Calculated properties

compound, space group, system, theory, non-dissociative NH3 adsorption energy with the r2SCAN functional [eV]
Zr3TaC4, Pm-3m, (100) surface, r2SCAN, -0.85
(001) Sr5In3 surface, I4/mcm, -, r2SCAN, -0.72
(101) Y2CoCuSn2 surface, P2_1/m, -, r2SCAN, -1.14
BaSrGe, Pnma, (100) surface, r2SCAN, -0.68
(21-31) Ba8As3Te3 surface, R3, -, r2SCAN, -0.74
(100) CaNi4Sn surface, F-43m, -, r2SCAN, -0.87
(110) Na2Sr5Ca4Sn3O4 surface, Cmmm, -, r2SCAN, -0.87
(100) BeAlVO4 surface, Pnma, -, r2SCAN, -1.29
(01-12) Sc3CSe2 surface, P-3m1, -, r2SCAN, -0.99
Fe14GaSi, P4/mmm, (001) surface, r2SCAN, -0.76
(10-12) Sc2HfN3 surface, P-3m1, -, r2SCAN, -0.78
(111) SrThCu2Ge2N2 surface, P4mm, -, r2SCAN, -1.03
(31-2) Y5SiTe4 surface, C2/m, -, r2SCAN, -1.04
(11-20) Al2BiSb surface, R3m, -, r2SCAN, -1.38
orthorhombic ZnSnN2, Pna21, (010) surface, r2SCAN, -1.53
(001) La5Se5S2 surface, C2/m, -, r2SCAN, -0.97